Calculations on Ba2Zn2AsSbF2 [P4mm] with DFT (LDA) (remark: without LO-TO splitting) yield a highest zone-center phonon of 276 cm-1.
Calculations on ordered Mg0.2Zn0.8Se0.2Te0.8 [R3m, No. 160] with DFT-HSE06 yield a calculated band gap of 1.7 eV.